Simulation summary

Task: estimate the r2SCAN result for Au2GeSb in Pmmn.
Answer: formation energy per atom 0.08 eV per atom

Task: estimate the r2SCAN+rVV10 result for Sb3AsTe3 in #166.
Answer: shear modulus μ 22.0 GPa, elastic modulus (E) 54.9 GPa, Poisson's ratio 0.25, density 6.39 g/cm³, bulk modulus 33.2 GPa and Ranganathan–Ostoja-Starzewski anisotropy index 1.8